When Si2H6 on the (110) surface of tungsten is calculated with rev-vdW-DF2 (remark: an adsorbate has partly split), the minimum bond length from adsorbed-species silicon to surface tungsten is 2.49 Å, the minimum bond length from adsorbed-species hydrogen to surface tungsten is 1.82 Å, the longest Si–H bond in the adsorbed species is 1.78 Å and the Si–Si bond distance in the adsorbate is 2.92 Å.